At the DFT (PBEsol) level, a neutral lanthanum-on-gallium antisite (12-fold site) in Mg2La3Ga9 [C2/m, monoclinic] (simulation box of 28 atoms) shows a density of electronic states g(E) within roughly 0.4 eV on either side of the Fermi level of 0.450 states/eV per atom.

According to r2SCAN+D3(BJ)-ATM+SOC, Hf2TaNbC4 [R-3m, rhombohedral] (remark: doubtful: the average over energy may be far from the value at the Fermi level itself, and can even change the other way) has a density of electronic states g(E) within roughly 0.4 eV on either side of the Fermi level of 0.273 states/eV per atom.

At the DFT (PBEsol) level, an aluminum-on-zinc substitution (site 3 of 3) in Sr4PdZn3 [Pmm2, orthorhombic] (1 of 12 replaced) shows a density of electronic states g(E) within roughly 0.4 eV on either side of the Fermi level of 0.691 states/eV per atom.

According to hybrid DFT (HSE06), In3N2As [P3m1, trigonal] has a density of electronic states g(E) within roughly 0.4 eV on either side of the Fermi level of 0.102 states/eV per atom.

According to DFT (PBEsol), a neutral yttrium-on-nickel antisite (next to 12 Ni, 1 Si and 1 Y) in YNi11Si [C2/m, monoclinic] (simulation box of 26 atoms) has a density of electronic states g(E) within roughly 0.4 eV on either side of the Fermi level of 1.195 states/eV per atom, a net spin magnetisation per cell of 0.000 Bohr magnetons and a maximum local spin moment of 0.000 Bohr magnetons.

According to DFT (r2SCAN), ordered BaGa0.5Al0.5 [R3m, rhombohedral] has a density of electronic states g(E) within roughly 0.4 eV on either side of the Fermi level of 0.757 states/eV per atom.

According to MS-B86bl, Ba3Nb2S7 [I4/mmm, tetragonal] has a density of electronic states g(E) within roughly 0.4 eV on either side of the Fermi level of 0.262 states/eV per atom.

According to rev-vdW-DF2, TiSe2 [C2/m, monoclinic] has a density of electronic states g(E) within roughly 0.4 eV on either side of the Fermi level of 0.347 states/eV per atom.